First-principles data

PBEsol run on Zn-doped polar orthorhombic ZrO2 (Pca2₁) with Zn on 6.25% of cation sites and charge-compensating vacancies on 3.12% of O sites, zero stress, single Zr30Zn2O62 SQS, homogeneous polarization switching via Pbcm, O ions crossing the cation planes (remark: not checked against measurements; includes an atom's hop to another site) finished: activation barrier for ferroelectric switching = 132.6 meV per formula unit, reaction energy of polarization switching, E_final − E_initial, without dopant rearrangement = 24.3 meV per formula unit, ½ΔP on switching, c-axis component = 71.8 μC cm⁻²